Computed values

At the r2SCAN level, ScTiCoRu [F-43m] shows an optical absorption per unit volume of a small spherical particle in water between 400 and 700 nm of 9.1 μm²/μm³ and an optical absorption per unit volume of a small spherical particle in water between 700 and 1350 nm of 4.7 μm²/μm³.
According to r2SCAN, TlOsF6 [R-3m] has a mean atoms-in-molecules (AIM) charge on Tl of 0.95 e, a mean atoms-in-molecules (AIM) charge on Os of 2.74 e and a mean atoms-in-molecules (AIM) charge on F of -0.61 e.
At the r2SCAN+rVV10 level, YAsS4 [P-1] shows an Y 4d PDOS per atom integrated over occupied states of 1.7, an As 4s PDOS per atom integrated over occupied states of 1.4, a band center ε_4s − E_VBM of occupied As states of -12.83 eV, an As 4p PDOS per atom integrated over occupied states of 2.7, a S 3p PDOS per atom integrated over occupied states of 4.5 and a band center ε_3p − E_VBM of occupied S states of -2.07 eV.
According to r2SCAN+U, Ca3Y9Al18CrSiO48 [P1] has an Y 4d PDOS per atom integrated over occupied states of 1.1, a band center ε_4d − E_VBM of occupied Y states of -2.44 eV, an Al 3p PDOS per atom integrated over occupied states of 0.7, a band center ε_3p − E_VBM of occupied Al states of -3.21 eV, a Cr 3d PDOS per atom integrated over occupied states of 3.9 and a band center ε_3d − E_VBM of occupied Cr states of -3.74 eV.